orthorhombic IrSi (space group No. 62), cleavage on the (100) plane, MnP structure, setting with c > a > b, interlayer spacing 0.76 Å at the cut, Si termination on both surfaces / r2SCAN / unrelaxed E_sep (opening δ = 1.05 Å): 3.675 J/m^2 / unrelaxed E_sep (opening δ = 1.4 Å): 4.543 J/m^2 / unrelaxed E_sep (opening δ = 1.9 Å): 5.193 J/m^2 / unrelaxed E_sep (opening δ = 2.6 Å): 5.531 J/m^2 / unrelaxed E_sep (opening δ = 3.6 Å): 5.678 J/m^2 / energy per unit area to pull the two halves far apart without relaxation: 5.729 J/m^2
TiSi (space group Pnma), cleavage on the (001) plane, FeB-type structure, axes b < c < a, cut between atomic planes 1.28 Å apart, with Ti outermost on both sides / r2SCAN / unrelaxed E_sep (opening δ = 1.05 Å): 2.730 J/m^2 / unrelaxed E_sep (opening δ = 1.4 Å): 3.351 J/m^2 / unrelaxed E_sep (opening δ = 1.9 Å): 3.863 J/m^2 / unrelaxed E_sep (opening δ = 2.6 Å): 4.193 J/m^2 / unrelaxed E_sep (opening δ = 3.6 Å): 4.357 J/m^2 / energy per unit area to pull the two halves far apart without relaxation: 4.402 J/m^2